{"formula": "Yb₄Rh₇As₆", "sg": "No. 229", "case": "neutral ytterbium vacancy, 34-atom supercell, referenced to the pure elements", "xc": "PET-OMat-S (machine-learned potential)", "ΔEf [eV]": 2.80}
{"formula": "magnesium sulfate", "sg": "No. 31", "case": "neutral oxygen vacancy (site 3 of 3), 24-atom supercell, referenced to the pure elements", "xc": "HSE06", "ΔEf [eV]": 3.52}
{"formula": "La₂Ir₃CuP₄", "sg": "No. 115", "case": "neutral boron interstitial, 30-atom supercell, referenced to the pure elements", "xc": "PET-OMAD-S (machine-learned potential)", "ΔEf [eV]": 1.30}
{"formula": "Ti₄GaC₂S", "sg": "No. 187", "case": "neutral sulfur vacancy, 32-atom supercell, referenced to the pure elements", "xc": "PET-OMat-S (machine-learned potential)", "ΔEf [eV]": 3.40}
{"formula": "Ca₃Pd₂", "sg": "No. 148", "case": "neutral boron interstitial, 30-atom supercell, Pd-rich conditions", "xc": "PBEsol", "ΔEf [eV]": 1.38}
{"formula": "NaLiSiH6", "sg": "P312", "case": "neutral Na-on-Si antisite, 72-atom cell, from the pure elements", "xc": "PBEsol+D3(BJ)", "remark": "doubtful: it includes the strain energy of another functional's geometry", "ΔEf [eV]": 5.68}
{"formula": "Ca₃Pd₂Au", "sg": "No. 65", "case": "neutral gold vacancy, 24-atom supercell, referenced to the pure elements", "xc": "LDA", "remark": "doubtful: it includes the strain energy of another functional's geometry", "ΔEf [eV]": 1.66}
{"formula": "Ba₂LaCu₅S₆", "sg": "No. 12", "case": "neutral sulfur vacancy (3-fold site), 42-atom supercell, referenced to the pure elements", "xc": "PBEsol", "ΔEf [eV]": 3.00}